Simulation summary

We ran PBE on orthorhombic MgZnF4 (Cmmm, orthorhombic) (sheared by +1.5% between the [010] and [001] axes) (remark: without LO-TO splitting) and found that its maximum zone-center phonon frequency (no LO-TO splitting) is 492 1/cm.

When La2ScAlO6 (I4/m) is calculated with MACE-MPA-0 (machine-learned potential) (remark: without LO-TO splitting), the maximum zone-center phonon frequency (no LO-TO splitting) is 697 1/cm.

When BaGa2H2 (P-3m1) (-1.5% uniaxial strain along [0001]) is calculated with PET-MAD-S 1.6 (machine-learned potential) (remark: without LO-TO splitting), the maximum zone-center phonon frequency (no LO-TO splitting) is 1477 1/cm.

When cubic niobium nitride (Fm-3m, cubic) (under 12 GPa pressure) is calculated with PBE (remark: without LO-TO splitting), the maximum zone-center phonon frequency (no LO-TO splitting) is 421 1/cm.